Simulation summary

compound; symmetry; system; functional; strain normal to the (110) plane [%]
gamma-Nb4N3; I4/mmm; -0.75% biaxial strain in the (110) plane; DFT-PBE; 0.583
tetragonal Ba6SiGeO10; I-42m; -0.5% isotropic strain within the (110) plane; DFT (r2SCAN); 0.466
BaPdNiAs2; I-4m2; +1% biaxial strain in the (110) plane; DFT-PBEsol; -1.075
tetragonal Ba2ScGaO4F2; I4/mmm; -0.5% isotropic strain within the (110) plane; DFT (LDA); 0.391
tetragonal ordered Hf0.5Ti0.5O2; I-4m2; +0.5% isotropic strain within the (110) plane; DFT (LDA); -0.603
tetragonal Sr2NbTiO6; P4/mmm; -3% isotropic strain within the (110) plane; DFT-PBEsol; 2.333
tetragonal Hf2Zr2NbN5; I4/mmm; +2% isotropic strain within the (110) plane; DFT-PBE; -0.726
tetragonal Co2PtPd; P4mm; -3.6% isotropic strain within the (110) plane; DFT-PBE; 3.984
tetragonal HfTiNbN3; I4mm; -1.5% isotropic strain within the (110) plane; DFT-PBEsol; 0.575
tetragonal K2HF; P4/mmm; +1% isotropic strain within the (110) plane; DFT-PBEsol; -0.417
tetragonal FePt2Ni9; P4/mmm; +3% isotropic strain within the (110) plane; DFT-PBEsol; -1.885
tetragonal Ba2NbSnO6; P4/mmm; +1.6% isotropic strain within the (110) plane; DFT-PBE; -0.961
tetragonal Fe6PtCo; P4/mmm; -1.5% isotropic strain within the (110) plane; DFT-PBEsol; 2.006
tetragonal Bi2O2Se (bismuth oxyselenide); I4/mmm; +0.8% isotropic strain within the (110) plane; DFT-PBEsol; -0.448
RbCuTiN2; P-4m2; -1.6% biaxial strain in the (110) plane; DFT-PBEsol; 0.493
tetragonal Cs2SiCl2F4; I4/mmm; -1% isotropic strain within the (110) plane; DFT (r2SCAN); 0.766
tetragonal NaCuSe; P4/nmm; +1.6% isotropic strain within the (110) plane; DFT-PBE; -1.544
tetragonal Ba2ZrPbO6; P4/mmm; -0.5% isotropic strain within the (110) plane; DFT-PBE; 0.311
alpha-Ta5Si3; I4/mcm; -0.5% biaxial strain in the (110) plane; DFT (r2SCAN); 0.349
chalcopyrite zinc germanium diarsenide; -; -1.5% isotropic strain within the (110) plane; DFT-PBEsol; 0.978
tetragonal BaCaTi2O6; P4/mmm; -1.2% isotropic strain within the (110) plane; DFT (LDA); 0.796
Ruddlesden–Popper K2La2Ti3O10; -; +0.8% isotropic strain within the (110) plane; DFT-PBE; -0.393
tetragonal ordered Sn0.5Si0.5C; P-4m2; -1.5% isotropic strain within the (110) plane; DFT-PBEsol; 1.218
tetragonal NaLaTa2O6; P4/mmm; -2% isotropic strain within the (110) plane; DFT-PBEsol; 2.004
tetragonal LaAgPbSb; P4/nmm; +3% isotropic strain within the (110) plane; DFT-PBE; -2.204
tetragonal HfTa2NbC4; I4/mmm; +1.5% isotropic strain within the (110) plane; DFT-PBEsol; -0.807
tetragonal Ta4MoWCo2; P4/mmm; +0.75% isotropic strain within the (110) plane; DFT-PBE; -0.653
rutile vanadium(IV) oxide; P42/mnm; +0.75% isotropic strain within the (110) plane; DFT-PBEsol; -0.268
tetragonal SmOCl (samarium oxide chloride); P4/nmm; +0.8% isotropic strain within the (110) plane; DFT-PBEsol; -0.528
rutile-type chromium(IV) oxide; -; -2.4% isotropic strain within the (110) plane; DFT-PBEsol; 1.058
tetragonal YScInN3; I4mm; +1.5% isotropic strain within the (110) plane; DFT-PBE; -1.053
tetragonal Ti5C2N3; I4/mmm; +0.5% isotropic strain within the (110) plane; DFT-PBEsol; -0.209